With PET-MAD-S 1.6 (machine-learned potential), we obtain for the Ir-In compound IrIn$_4$ in Fmmm a G$_{VRH}$ of 15.08 GPa, a VRH-averaged elastic modulus E of 42.39 GPa, a maximum zone-centre phonon frequency ω$_{max}$ of the modelled cell of 185.4 cm^-1, a Poisson's ratio (Voigt–Reuss–Hill average) of 0.405, a v$_L$ (polycrystal) of 3.253 km/s and a S-wave velocity of the polycrystalline material of 1.299 km/s.

With PET-OMAD-S (machine-learned potential), we obtain for the In-Au-Bi compound InAu$_2$Bi in Amm2 a G$_{VRH}$ of 14.56 GPa, a VRH-averaged elastic modulus E of 41.24 GPa, a maximum zone-centre phonon frequency ω$_{max}$ of the modelled cell of 123.3 cm^-1, a Poisson's ratio (Voigt–Reuss–Hill average) of 0.416, a v$_L$ (polycrystal) of 2.745 km/s and a S-wave velocity of the polycrystalline material of 1.040 km/s.

Calculations on the Mo-Pd-Pt compound MoPdPt in Cmme (2 + 2 superlattice) with EAM (force field) yield a G$_{VRH}$ of 35.69 GPa, a VRH-averaged elastic modulus E of 100.1 GPa, a Poisson's ratio (Voigt–Reuss–Hill average) of 0.402, a v$_L$ (polycrystal) of 3.917 km/s, a S-wave velocity of the polycrystalline material of 1.583 km/s and a θ$_D$ from elastic constants of 214.3 K.

Calculations on the Ti-Ta-Nb-Bi compound Ti$_2$TaNbBi$_2$ in P2$_1$/m (2 + 2 superlattice) with PBEsol yield a G$_{VRH}$ of 72.49 GPa, a VRH-averaged elastic modulus E of 184.0 GPa, a Poisson's ratio (Voigt–Reuss–Hill average) of 0.269, a v$_L$ (polycrystal) of 4.502 km/s, a S-wave velocity of the polycrystalline material of 2.530 km/s and a θ$_D$ from elastic constants of 312.8 K.

With SevenNet-l3i5 (machine-learned potential), we obtain for Al2Ga2Se3STe2 in Pm (2 + 2 superlattice) a G$_{VRH}$ of 11.81 GPa, a VRH-averaged elastic modulus E of 30.35 GPa, a Poisson's ratio (Voigt–Reuss–Hill average) of 0.285, a v$_L$ (polycrystal) of 3.111 km/s, a S-wave velocity of the polycrystalline material of 1.707 km/s and a θ$_D$ from elastic constants of 183.6 K.

With SevenNet-l3i5 (machine-learned potential), we obtain for As$_2$CuLaNaNi in P3m1 (1 + 1 superlattice) a G$_{VRH}$ of 23.95 GPa, a VRH-averaged elastic modulus E of 60.78 GPa, a maximum zone-centre phonon frequency ω$_{max}$ of the modelled cell of 204.0 cm^-1, a Poisson's ratio (Voigt–Reuss–Hill average) of 0.269, a v$_L$ (polycrystal) of 3.572 km/s and a S-wave velocity of the polycrystalline material of 2.007 km/s.

With MACE-MPA-0 (machine-learned potential), we obtain for the Ti-Ru-Bi compound Ti$_2$Ru$_3$Bi$_2$ in R3m a G$_{VRH}$ of 54.36 GPa, a VRH-averaged elastic modulus E of 147.8 GPa, an elastic tensor component C$_{11}$ of 269.4 GPa, an elastic tensor component C$_{12}$ of 138.0 GPa, an elastic tensor component C$_{13}$ of 133.2 GPa and an elastic tensor component C$_{33}$ of 231.1 GPa.

With MACE-MPA-0 (machine-learned potential), we obtain for CrWMn2O8 in C2/m (2 + 2 superlattice) a G$_{VRH}$ of 24.96 GPa, a VRH-averaged elastic modulus E of 63.00 GPa, a Poisson's ratio (Voigt–Reuss–Hill average) of 0.262, a v$_L$ (polycrystal) of 4.159 km/s, a S-wave velocity of the polycrystalline material of 2.361 km/s and a θ$_D$ from elastic constants of 319.4 K.